Cl atom loss from gaseous HfCl$_2$(NH$_2$)$_2$ to form HfCl(NH$_2$)$_2$ by CCSD(T)//ωB97X-D3(BJ) (remark: not checked against measurements) -> bond dissociation energy at 0 K 5.34 eV
tetragonal perovskite BaO$_3$Ti, Cr interstitial (Cr$_{\mathrm{i}}$) by hybrid DFT (HSE06) (remark: the perfect host is probably unstable at 0 K; this charge state isn't settled) -> closest chromium–oxygen distance, charge state +6 1.59 Å, closest chromium–oxygen distance, charge state +5 1.71 Å, closest chromium–oxygen distance, charge state +4 1.74 Å, closest chromium–oxygen distance, charge state +3 1.85 Å, closest chromium–oxygen distance, charge state +2 1.95 Å
amorphous hydrogenated silicon carbonitride (a-SiCN:H) containing 21 at.% hydrogen (Si$_{46}$N$_{32}$C$_{26}$H$_{28}$ model), one He atom, saddle-point configuration, bottleneck ring of one model cell (6 Si, 4 C, 2 N), center-to-nearest-atom distance 1.35 Å in the undisturbed glass, minimum contact distance 1.80 Å (He···H) by r2SCAN+rVV10 (remark: the glass is a bond-switching model) -> highest harmonic normal-mode frequency of the gas species with the glass network fixed 740 cm-1, 2nd largest harmonic wavenumber of the guest species with the host immobilized 520 cm-1
m-HfO$_2$ ($\bar{1}$01) slab in vacuum (P21/c, 8 cation layers), exchange of one O for 2 F on both faces, 3 per face per 35 Å² cell by r2SCAN+rVV10 (remark: not checked against measurements) -> cation interlayer distance d_1,2, counted from the surface and averaged over the two sides of the slab 2.155 Å, cation interlayer distance d_2,3, counted from the surface and averaged over the two sides of the slab 2.016 Å, cation interlayer distance d_3,4, counted from the surface and averaged over the two sides of the slab 1.954 Å, cation interlayer distance d_4,5, counted from the surface and averaged over the two sides of the slab 1.955 Å
AsH$_3$ adsorbed at the hydroxylated (001) surface of anatase TiO$_2$, with a terminal OH density of 4.7 nm⁻², adsorbed as the whole molecule, 0.78 per square nanometre by ωB97M-V//r2SCAN+rVV10 (remark: not checked against measurements; the real surface's reconstruction is left out) -> energy of adsorption, negative when adsorption is favorable -0.32 eV
CH$_3$N(C)CH$_2$CNCH$_2$ on the (0001) surface of cobalt by rev-vdW-DF2 (remark: this method missed its lab check) -> formation energy relative to CH$_4$(g), NH$_3$(g) and H$_2$(g) 5.84 eV
monoclinic ZrO$_2$, space group P21/c, doped with calcium (3.12% of cation sites) and containing 1.56% compensating oxygen vacancies, epitaxially strained to the (001) plane of the polar phase at +3% biaxial strain, in its own lowest-energy orientation, single Zr$_{31}$CaO$_{63}$ SQS by r2SCAN+rVV10 -> mean Bader net atomic charge on calcium 1.57 e, mean Bader net atomic charge on zirconium 2.68 e, mean Bader net atomic charge on oxygen -1.34 e
CdRuY$_4$ (F$\bar{4}$3m), after r2SCAN structural relaxation by hybrid DFT (HSE06) -> mean Fermi velocity v$_F$ 1.50 ×10⁵ m/s
Si, substitutional Se impurity adjacent to a substitutional Zn impurity (Se$_{\mathrm{Si}}$–Zn$_{\mathrm{Si}}$), charge 0, atom: Si with 3 Si at 2.35 to 2.36 Å and 1 Se at 2.45 Å, 2.4 Å from the defect by PBEsol ΔSCF on r2SCAN geometries (remark: such values missed their lab check; one k-point can split like atoms by about 0.3 eV; the frozen core may make Si's shifts 10 to 20% too large; less sure, as charge may have moved towards the hole) -> Si 2p binding energy shift with respect to the pristine bulk 0.76 eV
hydroxylated β-Ga$_2$O$_3$(010) surface (5.8 terminal OH nm⁻², 5.8 bridging OH nm⁻²), reaction O-H* + Sn(tBu)(NMe2)3 → O-Sn(tBu)(NMe2)2* + HNMe2 (first ligand exchange), lateral cell area of 1.37 nm² by r2SCAN+rVV10 (remark: other bonds change too) -> zero-point vibrational energy (ZPVE) correction to the barrier height, measured from the adsorbed state -0.05 eV, difference in zero-point energy between the transition state and the separated reactants -0.02 eV, change in zero-point energy from the separated reactants to the separated products 0.01 eV
reaction GeCl$_3$I(g) + e⁻ → GeCl$_2$I⁺(g) + Cl(g) + 2e⁻ by r2SCAN-D4//ωB97X-D3(BJ) (remark: not checked against measurements) -> thermochemical reaction threshold ΔE(0 K) 11.80 eV
β-N$_4$Si$_3$, P dopant on a N site (P$_{\mathrm{N}}$), charge +1, spin 1/2, on the N site with 3 Si at a mean 1.73 Å, about C3h symmetry, nucleus: Si with 4 N at 1.73 to 1.76 Å, 3.38 Å from the atom with the most spin, mean of 6 alike by hybrid DFT (HSE06) (remark: this charge is never the stable one) -> ∫(ρ↑ − ρ↓) dV over the atom's Voronoi cell 0.000 electrons